When uranyl chloride (R3̄m, rhombohedral) is calculated with r2SCAN+D3(BJ), the density ρ is 5.778 g cm⁻³, the mean nearest-neighbour distance is 2.208 Å, the a is 4.950 Å, the unit-cell edge length c is 13.85 Å and the mean distance between the chlorine site and the 6 closest atoms is 2.969 Å. In the lab, UO2Cl2 (Pnma) shows a density of 5.43 g/cm³.

When La₂Pt₃Cd₃ (Amm2, orthorhombic) is calculated with r²SCAN, the density ρ is 10.86 g cm⁻³, the mean nearest-neighbour distance is 2.906 Å, the a is 4.630 Å, the lattice parameter b is 6.030 Å, the unit-cell edge length c is 13.15 Å and the mean distance between the Cd site and its first-shell neighbors is 2.998 Å.